Computed values

formula & symmetry & system & functional & result \\
\hline
BiAgS$_2$(0001) surface & R$\bar{3}$m & - & r2SCAN+rVV10 & surface energy 0.1 J/m² \\
LuCl$_2$ & P6$_3$/mmc & - & r2SCAN+D4 & bulk modulus 26 GPa \\
CdMg$_7$Na$_4$K$_4$H$_{24}$ & C2/m & - & r²SCAN & volume 12 Å³ per atom \\
BeMgF$_4$ & I4$_1$/amd & - & HSE & formation energy -3.5 eV per atom \\
W$_7$PoO$_{24}$ & P$\bar{1}$ & - & r2SCAN+U & magnetic moment 0.0 μB per atom \\
Mn$_2$FeC$_6$N$_6$ & P$\bar{3}$1m & - & r²SCAN & volume 13 Å³ per atom \\
Ti$_{18}$N$_{11}$ & P3 & without spin polarization & r²SCAN & formation energy -1.5 eV per atom \\
Li$_4$RbCs$_4$Te$_4$ & I4/mmm & - & r2SCAN+rVV10 & mean surface energy of the equilibrium shape 0.18 J/m²; share of the equilibrium shape on its main form of face 59 %; flatness of the equilibrium shape 2.92; elongation of the equilibrium shape 1; sphericity of the equilibrium shape 0.75; formation energy of a 5 nm particle -1.077 eV per atom \\